## monoclinic Pb₃In₃Ir₄ [P2/m, monoclinic], superlattice with a 1 + 1 repeat
DFT (PBEsol) results
volume: 20.4 Å³/atom

## WPt2 [Immm]
PET-MAD-S 1.6 (machine-learned potential) results
volume: 15.2 Å³/atom

## tetragonal InPtBaGe₂ [I4mm, tetragonal]
PET-MAD-S 1.6 (machine-learned potential) results
volume: 23.4 Å³/atom

## orthorhombic WVTa₄ [Pmmm, orthorhombic], superlattice with a 1 + 1 repeat
r2SCAN meta-GGA results
volume: 16.9 Å³/atom

## K2Na2PoTe [P4/nmm], 2 + 2 superlattice
HSE06 hybrid DFT results
volume: 36.4 Å³/atom

## orthorhombic AlCoGe [Pnma, orthorhombic]
PET-OMat-S (machine-learned potential) results
volume: 14.6 Å³/atom

## tetragonal Ga₄P₂AsSb [I4̄, tetragonal]
DFT (PBEsol) results
volume: 22.6 Å³/atom

## triclinic AlAgCl₃I [P1, triclinic]
HSE06 hybrid DFT results
volume: 35.4 Å³/atom